α-cristobalite SiO2(101) with 4.9 single silanols per nm², band of the O-H stretch of hydrogen-bonded OH bonded to Si (the higher in wavenumber of 2 such; one mode per cell) at the reacting site after the step O-Ru(C5H5)(CO)2* + H2O → O-Ru(OH)(CO)2* + CpH (earlier: RuCpEt(CO)2 binds at O-H and loses Et as C2H6), 1.6 nm² cell by r²SCAN+rVV10 (remark: such values missed their lab check in r2SCAN+rVV10; the product may have lower forms) → harmonic frequency ω 3629 cm^-1, vibrational wavenumber in the harmonic approximation with hydrogen exchanged for deuterium 2644 cm^-1